Formula  Symmetry  measured  Method  Formation energy [eV/atom]
Mg₂FeIr₂  P4/nmm  -  DFT-r2SCAN  -0.27
YZnAsO  R-3m  -  DFT-r2SCAN  -2.03
Ca₅V₂O₁₀  P2₁/c  -  r2SCAN+U  -3.01
Sr₃PbAl₂Sb₂O₁₂  P4̄m2  -  DFT-r2SCAN  -2.55
K₂Si₂O₅  Ibam  K2Si2O5 (phase not stated): formation enthalpy -2508.7 kJ/mol (298 K)  DFT-r2SCAN  -2.70
LaMoN₃  C2/c  -  DFT-r2SCAN  -1.11
Ba2AsSe  I41/amd  -  DFT-r2SCAN  -1.70
Ag2AlBSe4  I-4  -  DFT-HSE06  -0.45
HfRuIrIn  P6₃mc  -  DFT-r2SCAN  -0.37
Zr3GeO7  P-1  -  r2SCANh  -3.27
Ba₂NiNbO₆  P6₃mc  -  r2SCAN+U  -2.72
Zn₈Ge₃SiO₁₆  P2  -  DFT-r2SCAN  -1.86
Zn₅S₃F₄  P4̄m2  -  r2SCAN+rVV10  -1.75
Cu₄S₃  P3̄m1  -  DFT-r2SCAN  -0.26
Sr₃CuP₂  P3m1  -  r2SCAN+rVV10  -0.90
ScIn₂Se₄  R3̄m  -  vdW-DF-cx  -0.84
MgAl₂As₂  P6₃/mmc  -  DFT-r2SCAN  -0.48
SnV₁₆S₂₄  P1̄  -  DFT-r2SCAN  -1.21
BaAl₂As₂  P2₁/c  -  DFT-r2SCAN  -0.86
Cu(BF₄)F₂  P2₁/c  -  r2SCAN+rVV10  -2.33
TiIrGe  F4̄3m  -  DFT-r2SCAN  -0.73
Sr2SnO4  Pbam  -  DFT-HSE06  -2.40
Ge2Ta4N3  P-6m2  -  DFT-r2SCAN  -0.77
Cs₂RbIn₂AlSe₆  C2  -  r2SCAN+rVV10  -1.20